## CuNiO2 (R-3m), on the lattice of CuFeO2
MS0 results
remark: doubtful: a control may not isolate what it is meant to, or may not be quite as described
electronic DOS in a window of about ±0.2 eV centered on the Fermi energy: 0.417 states/eV per atom
mean carrier speed at the Fermi energy: 2.770 10⁵ m/s
spin polarization near the Fermi level: 100 %
highest spin magnetic moment among all atomic sites: 1.136 Bohr magnetons

## TaCr2InB4 (Pmmm)
HSE06 results
electronic DOS in a window of about ±0.2 eV centered on the Fermi energy: 0.294 states/eV per atom

## platinum (Pt)
MN15-L results
electronic DOS in a window of about ±0.2 eV centered on the Fermi energy: 1.743 states/eV per atom
mean carrier speed at the Fermi energy: 4.210 10⁵ m/s

## Ti3Mo5 (P4/mmm), on the lattice of Ti3Co5
LDA results
electronic DOS in a window of about ±0.2 eV centered on the Fermi energy: 0.794 states/eV per atom

## MgLa2CoCd (P4/mmm)
AM05 results
electronic DOS in a window of about ±0.2 eV centered on the Fermi energy: 0.831 states/eV per atom

## Ba5In (P4/mmm)
optPBE-vdW results
electronic DOS in a window of about ±0.2 eV centered on the Fermi energy: 1.542 states/eV per atom

## LaZn2GeSb (P4/nmm)
OFR2 results
electronic DOS in a window of about ±0.2 eV centered on the Fermi energy: 0.388 states/eV per atom

## HfCoGe2 (P4/nmm)
r²SCAN results
electronic DOS in a window of about ±0.2 eV centered on the Fermi energy: 0.429 states/eV per atom
polycrystalline shear modulus in the Voigt-Reuss-Hill approximation: 87.86 GPa
Young's modulus E in the Hill approximation: 219.1 GPa
elastic stiffness constant C11: 246.7 GPa
elastic stiffness constant C12: 97.14 GPa
elastic stiffness constant C13: 103.8 GPa

## MgAu5Hg2 (I4/mmm)
HSE06 results
electronic DOS in a window of about ±0.2 eV centered on the Fermi energy: 0.255 states/eV per atom

## SrNiSn3 (I4mm)
SCAN results
electronic DOS in a window of about ±0.2 eV centered on the Fermi energy: 0.336 states/eV per atom

## Zn2V2Se3S3 (Pm)
LAK results
electronic DOS in a window of about ±0.2 eV centered on the Fermi energy: 0.334 states/eV per atom
spin polarization near the Fermi level: 80.50 %
highest spin magnetic moment among all atomic sites: 1.532 Bohr magnetons

## Au2In2Sb (P-3m1), +1% biaxial strain in the (0001) plane
r²SCAN results
remark: doubtful
electronic DOS in a window of about ±0.2 eV centered on the Fermi energy: 0.374 states/eV per atom

## Co2NiSn (P4/mmm)
LDA results
remark: doubtful: it relaxed to a cell whose proportions differ from the given one's by over 8%
electronic DOS in a window of about ±0.2 eV centered on the Fermi energy: 1.384 states/eV per atom
mean carrier speed at the Fermi energy: 1.587 10⁵ m/s
spin polarization near the Fermi level: -56.73 %
highest spin magnetic moment among all atomic sites: 0.872 Bohr magnetons

## ReW2S6 (Cm)
vdW-DF2 results
electronic DOS in a window of about ±0.2 eV centered on the Fermi energy: 0.563 states/eV per atom

## NbWMo2 (Fm-3m), on the lattice of NbWCr2
HSE06 results
electronic DOS in a window of about ±0.2 eV centered on the Fermi energy: 0.373 states/eV per atom

## α-ThSi2-type LaSi2 (I41/amd)
PBEsol+SOC results
electronic DOS in a window of about ±0.2 eV centered on the Fermi energy: 0.486 states/eV per atom